Calculated properties

an O vacancy with added NH near the interface of amorphous HfO2 on amorphous InGa3Zn2O8 (0.7 Å into the amorphous InGa3Zn2O8 from interface 1) was studied in HISS (remark: one site in one model; a nearby site is lower; a lower state of another sort isn't counted; a lower structure may be missing; the passivant doesn't stay bonded at the defect; the defect moves or rebonds away from this site; includes a wider rearrangement of the stack; not checked against measurements), where its BE w.r.t. free NH radical (EF at amorphous InGa3Zn2O8 VB maximum, positive = bound) equals 13.85 eV and its binding energy relative to an isolated NH radical (positive if bound) with the Fermi level at midgap of amorphous InGa3Zn2O8 equals 6.23 eV.